First-principles data

bare Si(100), with buckled dimers (p(2×2)), C atom (in CH3Zn; bonded to 3 H and Zn) of reacted ZnMe2 (split into CH3Zn (on Si) and CH3 (on Si)), coverage 0.85 per nm²; HSE06 ΔSCF on r²SCAN+rVV10 geometries (remark: its lab check passed, but had no case like this; other products may be lower); core-level C 1s binding energy (from the vacuum level of the adsorbate-free surface, calibrated to one measured line): 288.51 eV
uncovered (111) face of CoSi2 with a terminal silicon–cobalt–silicon trilayer, C atom (in C2F3O; bonded to 3 F and C) of reacted CF3COOH (split into OH (on Co and Si) and C2F3O (on Co and Si)), coverage 0.91 per nm²; PBEsol ΔSCF on r²SCAN+rVV10 geometries (remark: its lab check passed, but had no case like this; other products may be lower); core-level C 1s binding energy (from the Fermi level, calibrated to one measured line): 291.10 eV
low-cristobalite SiO2 (101) facet terminated by single silanols at 4.9/nm², C atom (in C13H17HfO; bonded to 3 H and C; one of 2 alike) of the adsorbed product of the step O-H* + Hf(MeCp)2Me(OMe) → O-Hf(MeCp)2(OMe)* + CH4, coverage 0.61 per nm²; r²SCAN ΔSCF on r²SCAN+rVV10 geometries (remark: its lab check passed, but had no case like this; the product may have lower forms); core-level C 1s binding energy (from the vacuum level of the adsorbate-free surface, calibrated to one measured line): 290.26 eV
hydroxylated monoclinic HfO2(-111) surface (2.3 terminal OH/nm², 2.3 bridging OH/nm²), C atom (in C6H18HfN3; bonded to 3 H and N; one of 6 alike) of the adsorbed product of the step O-H* + HfCp(NMe2)3 → O-Hf(NMe2)3* + CpH, coverage 0.76 per nm²; HSE06 ΔSCF on r²SCAN+rVV10 geometries (remark: its lab check passed, but had no case like this; the product may have lower forms); core-level C 1s binding energy (from the vacuum level of the adsorbate-free surface, calibrated to one measured line): 290.77 eV
bare, unpassivated amorphous InGaZnO4, C atom (in C5HF6O2; bonded to H and 2 C) of reacted hexafluoroacetylacetone (enol) (split into C5HF6O2 (on In and Zn) and H (on O)), coverage 0.86 per nm²; PBEsol ΔSCF on r²SCAN+rVV10 geometries (remark: its lab check passed, but had no case like this; one small patch, and a learned potential made the glass; other products may be lower); core-level C 1s binding energy (from the vacuum level of the adsorbate-free surface, calibrated to one measured line): 290.90 eV
uncovered (111) face of rhodium, C atom (bonded to 3 F and C; C-F 1.34 to 1.35 Å, C-C 1.51 Å) of intact adsorbed hexafluoroacetylacetone (enol), coverage 1.01 per nm²; RPBE ΔSCF on r²SCAN+rVV10 geometries (remark: its lab check passed, but had no case like this); core-level C 1s binding energy (from the Fermi level, calibrated to one measured line): 291.32 eV
Ir(111)-(2×2) with 0.25 ML of O in fcc sites, C atom (bonded to H, O and 2 C) of intact adsorbed iPrOH, coverage 0.98 per nm²; r²SCAN ΔSCF on r²SCAN+rVV10 geometries; core-level C 1s binding energy (from the Fermi level, calibrated to one measured line): 286.11 eV
bare NiAl(110), C atom (bonded to H, 2 C and Co; one of 5 alike) of intact adsorbed CoCp(CO)2, coverage 1.08 per nm²; RPBE ΔSCF on r²SCAN+rVV10 geometries (remark: its lab check passed, but had no case like this); core-level C 1s binding energy (from the Fermi level, calibrated to one measured line): 284.37 eV
uncovered (110) face of molybdenum, C atom (in C12H11Mo; bonded to 2 C and Mo, and to 2 Mo of the surface) of reacted Mo(C6H6)2 (split into C12H11Mo (on Mo) and H (on Mo)), coverage 0.89 per nm²; r²SCAN ΔSCF on r²SCAN+rVV10 geometries (remark: its lab check passed, but had no case like this; other products may be lower); core-level C 1s binding energy (from the Fermi level, calibrated to one measured line): 284.19 eV
uncovered (0001) face of ruthenium, C atom (in C12H10Mo; bonded to H and 2 C, and to 2 Ru of the surface) of reacted Mo(C6H6)2 (split into C12H10Mo (on Ru) and 2 × H (on Ru)), coverage 0.99 per nm²; PBEsol ΔSCF on r²SCAN+rVV10 geometries (remark: its lab check passed, but had no case like this; other products may be lower); core-level C 1s binding energy (from the Fermi level, calibrated to one measured line): 284.87 eV
bare W(110), C atom (in C3H9Si; bonded to 3 H and Si, and to W of the surface; one of 2 alike) of the adsorbed product of the step SiMe3(NMe2) → SiMe3* + NMe2*, coverage 0.88 per nm²; RPBE ΔSCF on r²SCAN+rVV10 geometries (remark: its lab check passed, but had no case like this; the product may have lower forms); core-level C 1s binding energy (from the Fermi level, calibrated to one measured line): 284.00 eV
amorphous Al2O3 bearing 7.2 OH groups per square nanometer, C atom (in C2H4O; bonded to 3 H and C) of reacted MeCHO (bonded to the surface, from which H2O came loose), coverage 0.90 per nm²; HSE06 ΔSCF on r²SCAN+rVV10 geometries (remark: one small patch, and a learned potential made the glass; the surface is metastable, as it has a lower form; other products may be lower); core-level C 1s binding energy (from the vacuum level of the adsorbate-free surface, calibrated to one measured line): 289.85 eV
pristine RuAl (110) facet, C atom (in C2H6Si; bonded to 3 H and Si; one of 2 alike) of reacted SiMe3Cl (split into C2H6Si (on Ru), CH3 (on Ru) and Cl (on Al and Ru)), coverage 1.00 per nm²; RPBE ΔSCF on r²SCAN+rVV10 geometries (remark: its lab check passed, but had no case like this; other products may be lower); core-level C 1s binding energy (from the Fermi level, calibrated to one measured line): 283.54 eV
bare Cu(111), C atom (bonded to 3 H and C; one of 3 alike) of intact adsorbed GaEt3, coverage 1.14 per nm²; r²SCAN ΔSCF on r²SCAN+rVV10 geometries (remark: its lab check passed, but had no case like this); core-level C 1s binding energy (from the Fermi level, calibrated to one measured line): 283.96 eV